Computed values

PBEsol run on Ta2Ge (space group I4/mcm) finished: density of electronic states g(E) within roughly 0.2 eV on either side of the Fermi level = 0.585 states/eV per atom
r²SCAN+SOC run on PdAg2GaF6 (space group P-1), (110) surface, 9.7 Å film (remark: doubtful: the cells may differ in a second way, such as a distortion that only some of them made, so their differences needn't come from the stated change) finished: density of electronic states g(E) within roughly 0.2 eV on either side of the Fermi level = 0.357 states/eV per atom
WC run on tetragonal SnInRh2 (space group I4/mmm) finished: density of electronic states g(E) within roughly 0.2 eV on either side of the Fermi level = 0.499 states/eV per atom, avg. Fermi velocity vF = 4.763 10⁵ m/s, Hill shear modulus = 42.91 GPa, polycrystalline Young's modulus (Hill) = 118.2 GPa, c11 = 207.3 GPa, c12 = 125.8 GPa
HISS run on Zn2SnAs3 (space group Cc), (010) surface, 12.2 Å film finished: density of electronic states g(E) within roughly 0.2 eV on either side of the Fermi level = 0.312 states/eV per atom